Computed values

Crystal  System  Theory  Remark  Result
fluorinated α-Al2O3(0001) with 10.2 F/nm²  ligand transfer F* + Hhfac → hfac* + HF, which hands hfac to a top Al atom (originally bonded to 2 O and 2 F), simulation cell with a 1.37 nm² cross-section parallel to the surface  r2SCAN+rVV10  the starting site has a lower form  Bader charge of the reacting Al atom at the transition state 2.61 e; Bader charge of the reacting F atom at the transition state -0.79 e; Bader charge of the reacting H atom at the transition state 0.69 e; Bader charge of the reacting O atom at the transition state -1.28 e
α-cristobalite SiO2(101) with 4.9 single silanols per nm²  reaction O-AlMe2* + OH → O-AlMe(OH)* + Me (ligand's substitution by a radical; following O-H* + AlMe3 → O-AlMe2* + CH4; the grafted Al is bonded to one O and one OH of the surface), 1.63 nm² cell  r2SCAN+rVV10  charges from the smooth valence density  Bader charge of the reacting Al atom at the transition state 2.37 e; Bader charge of the reacting C atom at the transition state -0.34 e; Bader charge of the reacting O atom at the transition state -1.45 e